{"compound": "F occupying the oxygen site in underdense a-InGaZnO4 (ρ = 5.53 g cm⁻³)", "system": "O site with d(O–Ga) = 1.91 Å and d(O–Zn) = 2.01, 2.03, 2.19 Å in the defect-free cell", "method": "HSE06", "remark": "a learned potential made the glass; not checked against measurements; one site in one model", "Fermi level, counted upwards from the conduction band minimum, at which the ion takes two electrons and parts into a neutral O vacancy and a distant ion (charge +1) [eV]": 0.49}
{"compound": "O-site F dopant in amorphous InGaZnO (In/Ga/Zn = 2/1/3)", "system": "fourfold-coordinated O site, originally 1.86 Å from Ga, 1.99 and 2.07 Å from two Zn, 2.24 Å from In", "method": "HISS", "remark": "a learned potential made the glass; not checked against measurements; one site in one model", "Fermi level, counted upwards from the conduction band minimum, at which the ion takes two electrons and parts into a neutral O vacancy and a distant ion (charge +1) [eV]": -0.17}
{"compound": "O-site F dopant in amorphous InGaZnO (In/Ga/Zn = 1/2/1)", "system": "O site, originally CN = 3 with r(O–Zn) = 1.87, 1.91 Å and r(O–In) = 1.99 Å", "method": "HSE06", "remark": "a learned potential made the glass; not checked against measurements; one site in one model", "Fermi level, counted upwards from the conduction band minimum, at which the ion takes two electrons and parts into a neutral O vacancy and a distant ion (charge +1) [eV]": 0.07}
{"compound": "Cl on O's site in amorphous In-Ga oxide (In:Ga = 1:5)", "system": "at an O site originally bonded to Ga at 1.91 Å, Ga at 2.06 Å, Ga at 2.07 Å, In at 2.33 Å", "method": "HSE06 (relaxed in HSE06)", "remark": "a learned potential made the glass; not checked against measurements; one site in one model; includes a lasting rearrangement of the glass", "Fermi level, counted upwards from the conduction band minimum, at which the ion takes two electrons and parts into a neutral O vacancy and a distant ion (charge +1) [eV]": 0.54}
{"compound": "substitutional Cl on the O site in amorphous In-Zn-O (In:Zn = 1:5)", "system": "on the site of a host O formerly bound to Zn (1.96 Å), Zn (1.99 Å), Zn (2.01 Å) and Zn (2.09 Å)", "method": "HSE06", "remark": "a learned potential made the glass; not checked against measurements; one site in one model", "Fermi level, counted upwards from the conduction band minimum, at which the ion takes two electrons and parts into a neutral O vacancy and a distant ion (charge +1) [eV]": 0.89}
{"compound": "F on O's site in amorphous In-Zn oxide (In:Zn = 1:1)", "system": "at an O site originally bonded to Zn at 1.93 Å, In at 2.11 Å, In at 2.13 Å, In at 2.62 Å", "method": "HSE06 (relaxed in HSE06)", "remark": "a learned potential made the glass; not checked against measurements; one site in one model", "Fermi level, counted upwards from the conduction band minimum, at which the ion takes two electrons and parts into a neutral O vacancy and a distant ion (charge +1) [eV]": 0.59}
{"compound": "Cl on O's site in amorphous In-Ga oxide (In:Ga = 1:1)", "system": "at an O site originally bonded to Ga at 1.98 Å, Ga at 2.04 Å, In at 2.16 Å, In at 2.54 Å", "method": "HSE06", "remark": "a learned potential made the glass; not checked against measurements; one site in one model", "Fermi level, counted upwards from the conduction band minimum, at which the ion takes two electrons and parts into a neutral O vacancy and a distant ion (charge +1) [eV]": 1.20}
{"compound": "substitutional Cl on the O site in amorphous In-Zn-O (In:Zn = 1:2)", "system": "O site, originally CN = 4 with r(Zn–O) = 2.02, 2.04 Å and r(In–O) = 2.09, 2.16 Å", "method": "HSE06", "remark": "a learned potential made the glass; not checked against measurements; one site in one model", "Fermi level, counted upwards from the conduction band minimum, at which the ion takes two electrons and parts into a neutral O vacancy and a distant ion (charge +1) [eV]": 0.38}
{"compound": "O-site Cl dopant in amorphous InGaZnO (In/Ga/Zn = 1/1/2)", "system": "first coordination shell of the O site before defect formation: Zn 1.98 Å, In 2.11 Å, Zn 2.13 Å, In 2.21 Å", "method": "HISS", "remark": "a learned potential made the glass; not checked against measurements; one site in one model; includes a lasting rearrangement of the glass", "Fermi level, counted upwards from the conduction band minimum, at which the ion takes two electrons and parts into a neutral O vacancy and a distant ion (charge +1) [eV]": 0.12}
{"compound": "O-site Cl dopant in amorphous InGaZnO (In/Ga/Zn = 2/1/2)", "system": "parent site O, CN = 3: Ga (1.80 Å), Zn (1.96 Å), In (2.10 Å)", "method": "DD-PBE0", "remark": "a learned potential made the glass; not checked against measurements; one site in one model", "Fermi level, counted upwards from the conduction band minimum, at which the ion takes two electrons and parts into a neutral O vacancy and a distant ion (charge +1) [eV]": 0.11}
{"compound": "O-site Cl dopant in amorphous InGaZnO (In/Ga/Zn = 3/1/1)", "system": "O site, originally CN = 3 with r(O–Ga) = 1.85, 1.95 Å and r(O–In) = 2.16 Å", "method": "HSE06", "remark": "a learned potential made the glass; not checked against measurements; one site in one model", "Fermi level, counted upwards from the conduction band minimum, at which the ion takes two electrons and parts into a neutral O vacancy and a distant ion (charge +1) [eV]": 1.20}
{"compound": "substitutional F on the O site in amorphous Ga-Zn-O (Ga:Zn = 1:2)", "system": "on the site of a host O formerly bound to Zn (1.95 Å), Zn (1.97 Å), Zn (2.00 Å) and Zn (2.02 Å)", "method": "HSE06", "remark": "a learned potential made the glass; not checked against measurements; one site in one model; includes a lasting rearrangement of the glass", "Fermi level, counted upwards from the conduction band minimum, at which the ion takes two electrons and parts into a neutral O vacancy and a distant ion (charge +1) [eV]": 0.85}